When Ca on Ga's site next to Ge on Ga's site in wurtzite GaN in P63mc (charge +1, spin 1/2, about C1 symmetry, nucleus: N with 3 Ga at 1.96 to 1.98 Å and 1 Ca at 2.25 Å, with the most spin) is calculated with HSE, the ¹⁴N A-tensor eigenvalue of smallest magnitude is -7.51 MHz, the nitrogen-14 hyperfine interaction tensor eigenvalue with the middle absolute value is -7.55 MHz, the principal ¹⁴N hyperfine coupling constant of largest magnitude is 101 MHz and the core-polarization contribution to the ¹⁴N isotropic hyperfine coupling constant is -36.8 MHz. We ran HSE on a Hf atom occupying a Zr lattice site complexed with a N atom occupying an O lattice site in monoclinic ZrO₂ in #14 (charge 0, spin 1/2, on the O site with 3 Zr at a mean 2.09 Å, about C1 symmetry, nucleus: N with 1 Hf at 2.11 Å and 2 Zr at 2.12 to 2.20 Å, part of the defect and with the most spin) (remark: this charge is never the stable one) and found that its ¹⁴N A-tensor eigenvalue of smallest magnitude is -19.7 MHz, its nitrogen-14 hyperfine interaction tensor eigenvalue with the middle absolute value is -20.6 MHz, its principal ¹⁴N hyperfine coupling constant of largest magnitude is 88.0 MHz and its core-polarization contribution to the ¹⁴N isotropic hyperfine coupling constant is -36.4 MHz. When a Li atom occupying an Al lattice site in Al1 N1 (charge 0, spin 1, about Cs symmetry, nucleus: N with 4 Al at 1.89 Å, 2.9 Å from the atom with the most spin, mean of 5 alike) is calculated with HSE, the ¹⁴N A-tensor eigenvalue of smallest magnitude is 0.23 MHz, the nitrogen-14 hyperfine interaction tensor eigenvalue with the middle absolute value is 0.25 MHz, the principal ¹⁴N hyperfine coupling constant of largest magnitude is 4.13 MHz and the core-polarization contribution to the ¹⁴N isotropic hyperfine coupling constant is -1.20 MHz. When F on O's site next to N on O's site in theta-Al2O3 in C2/m (charge -1, spin 1/2, on the O site with 3 Al at a mean 1.83 Å and the O site with 4 Al at a mean 1.93 Å, about C1 symmetry, nucleus: N with 4 Al at 1.81 to 1.91 Å, part of the defect, 4.23 Å from the atom with the most spin) is calculated with HSE (remark: this charge is never the stable one), the ¹⁴N A-tensor eigenvalue of smallest magnitude is 2.05 MHz, the nitrogen-14 hyperfine interaction tensor eigenvalue with the middle absolute value is 2.05 MHz, the principal ¹⁴N hyperfine coupling constant of largest magnitude is 2.45 MHz and the core-polarization contribution to the ¹⁴N isotropic hyperfine coupling constant is -0.01 MHz. When Ga on Ge's site next to N on Ge's site in diamond-cubic Ge in Fd-3m (at the measured lattice, charge -1, spin 1/2, about C3v symmetry, nucleus: N with 3 Ge at 2.08 Å and 1 Ga at 2.14 Å, part of the defect, 2.08 Å from the atom with the most spin) is calculated with HSE (remark: the cell is far too small for this state; sensitive to the k-mesh), the ¹⁴N A-tensor eigenvalue of smallest magnitude is 152 MHz, the nitrogen-14 hyperfine interaction tensor eigenvalue with the middle absolute value is 152 MHz, the principal ¹⁴N hyperfine coupling constant of largest magnitude is 155 MHz and the core-polarization contribution to the ¹⁴N isotropic hyperfine coupling constant is 3.90 MHz. When a Mg atom occupying a B lattice site complexed with a N vacancy in c-BN (charge +1, spin 1/2, about C3v symmetry, nucleus: N with 4 B at 1.49 to 1.61 Å, 1.49 Å from the atom with the most spin, mean of 6 alike) is calculated with HSE, the ¹⁴N A-tensor eigenvalue of smallest magnitude is -0.43 MHz, the nitrogen-14 hyperfine interaction tensor eigenvalue with the middle absolute value is -0.55 MHz, the principal ¹⁴N hyperfine coupling constant of largest magnitude is 3.50 MHz and the core-polarization contribution to the ¹⁴N isotropic hyperfine coupling constant is -0.95 MHz. We ran HSE on a N atom occupying an O lattice site complexed with a N atom occupying an O lattice site in ferroelectric orthorhombic HfO₂ (charge -1, spin 1/2, on the O site with 3 Hf at a mean 2.10 Å and the O site with 4 Hf at a mean 2.18 Å, about C1 symmetry, nucleus: N with 4 Hf at 2.08 to 2.17 Å, part of the defect, 2.77 Å from the atom with the most spin) (remark: this charge is never the stable one; the electron may be partly the host's own) and found that its ¹⁴N A-tensor eigenvalue of smallest magnitude is 5.21 MHz, its nitrogen-14 hyperfine interaction tensor eigenvalue with the middle absolute value is 5.23 MHz, its principal ¹⁴N hyperfine coupling constant of largest magnitude is 15.5 MHz and its core-polarization contribution to the ¹⁴N isotropic hyperfine coupling constant is -3.22 MHz. We ran HSE on Hf on Si's site next to interstitial O in β-Si3N4 in P63/m (charge -1, spin 1/2, about C1 symmetry, nucleus: N with 2 Si at 1.70 to 1.78 Å and 1 Hf at 2.08 Å, 2.06 Å from the atom with the most spin) (remark: this charge is never the stable one) and found that its ¹⁴N A-tensor eigenvalue of smallest magnitude is -10.8 MHz, its nitrogen-14 hyperfine interaction tensor eigenvalue with the middle absolute value is -11.0 MHz, its principal ¹⁴N hyperfine coupling constant of largest magnitude is 66.2 MHz and its core-polarization contribution to the ¹⁴N isotropic hyperfine coupling constant is -26.0 MHz.